{"compound": "PbPtS₄", "space_group": "#164", "method": "PBE+D3(BJ)", "N(E) within ~0.2 eV of EF [states/eV per atom]": 0.174, "Voigt–Reuss–Hill shear modulus [GPa]": 21.19, "Young's modulus E in the Hill approximation [GPa]": 55.51, "elastic stiffness constant C11 [GPa]": 153.3, "elastic stiffness constant C12 [GPa]": 52.89, "elastic stiffness constant C13 [GPa]": 30.75}
{"compound": "CdPbSe₂", "space_group": "#99", "method": "MACE-MPA-0 (machine-learned potential)", "remark": "doubtful: it includes the strain energy of another functional's geometry", "E_form [eV atom⁻¹]": -0.3}
{"compound": "Ti2PtPdSi4", "space_group": "Pm", "system": "+2% uniaxial strain along [010], other dimensions held", "method": "optB88-vdW", "N(E) within ~0.2 eV of EF [states/eV per atom]": 0.439}
{"compound": "SbInSe2Te", "system": "sheet", "method": "PBE", "remark": "doubtful", "EA [eV]": 4.0}